Computed values

Calculations on trigonal ordered Al2CSe0.5S0.5 [P3m1] with HSE06 yield a computed energy band gap of 3.3 eV.
Calculations on monoclinic CuCd2AlS4 [Cm] with HSE06 yield a computed energy band gap of 1.7 eV.
With HSE06, we obtain for trigonal Ca4Bi2O9 [P-3c1] a computed energy band gap of 3.1 eV.
Calculations on monoclinic BaAsF [P21/m] with HSE06 yield a computed energy band gap of 0.4 eV.
Calculations on tetragonal MgGaAl [I41/amd] with r2SCAN yield a computed energy band gap of 0.0 eV.
With r2SCAN+rVV10, we obtain for monoclinic Cs3AlO3 [P21/c] a computed energy band gap of 3.1 eV.
Calculations on hexagonal LiTaO2 [P63/mmc] with TASK yield a computed energy band gap of 2.3 eV.
With HSE06, we obtain for CaSnI4 [C2/m] a computed energy band gap of 3.0 eV.
Calculations on tetragonal Ba2HfS4 [I4/mmm] with r2SCAN yield a computed energy band gap of 1.2 eV.
With r2SCAN, we obtain for orthorhombic VW [Cmmm] a computed energy band gap of 0.0 eV.
Calculations on orthorhombic SrIn2Se4 [Fddd] with r2SCANh yield a computed energy band gap of 2.7 eV.
With r2SCAN+rVV10, we obtain for VSb3O7 [P-1] a computed energy band gap of 2.7 eV.
With TASK, we obtain for tetragonal ZnGaAlS4 [I-4] a computed energy band gap of 4.3 eV.
Calculations on orthorhombic Li4Sn3 [Immm] with r2SCAN yield a computed energy band gap of 0.0 eV.
Calculations on orthorhombic Rb2Zn3SiAs4 [C222] with r2SCAN+rVV10 yield a computed energy band gap of 0.5 eV.
Calculations on trigonal GaGeTe3 [P-31m] with r2SCAN+rVV10 (remark: without spin-orbit coupling) yield a computed energy band gap of 0.3 eV.